Simulation summary

- Sr2AgAl (P21/m), (010) slab, t_film = 7.0 Å: r2SCAN+SOC surface energy 0.65 J/m²
- Mg3PtPd (Cmcm), (110) surface, 8.8 Å film: r2SCAN mean NN distance 2.623 Å, vertical distance between the film's topmost and bottommost nuclei 8.481 Å, separation of the closest pair of atoms 2.552 Å
- MgRhNiIn (F-43m): PET-OMat-S (machine-learned potential) (remark: without LO-TO splitting) highest-frequency Γ mode without LO–TO splitting 273 cm⁻¹
- NbVSb4 (Cm), Ti substituting for Nb, 1 in 6: PET-MAD-S 1.6 (machine-learned potential) ΔE_sub -0.34 eV
- CoNi4Cu5 (C2/m): PBEsol+DMFT maximum PM-phase persistent d-shell moment 1.391 Bohr magnetons, maximum short-time (τ = 0) d-shell moment 1.753 Bohr magnetons, QP mass enhancement 3.529
- ordered Ba0.5Sr0.5CuSF (P4mm), neutral F vacancy, supercell of 32 atoms: RS-DDH computed largest gap near EF 1.250 eV, computed energy separation between the highest filled and lowest empty states 1.103 eV, largest on-site spin moment 0.041 Bohr magnetons
- LiHfPtAl (F-43m): HSE06 computed largest gap near EF 1.796 eV, computed energy separation between the highest filled and lowest empty states 1.796 eV
- Nb12Al3Sn (Pmmm), neutral Nb vacancy (site 3 of 5), pure-element reservoirs, 32-atom supercell: OFR2 (remark: doubtful: it includes the strain energy of another functional's geometry) formation energy E_f 2.48 eV